DFT results

| Compound | Symmetry | System | Theory | Result |
|---|---|---|---|---|
| strontium aluminum hafnium oxide (SrAl$_2$HfO$_6$) | Imm2 | at 3 GPa | PBE | lattice constant a 5.341 Å; lattice constant b 7.454 Å; lattice constant c 5.230 Å; density 6.636 g/cm³; mean distance to the nearest neighbour 1.961 Å; mean distance from the Hf site to its 5 nearest neighbours 2.109 Å |
| La3TaO7 | Cmmm | +1% biaxial strain in the (001) plane, other dimensions held | PBE | energy relative to the unstrained cell 2.266 meV/atom; mean in-plane stress, positive in tension 2.596 GPa |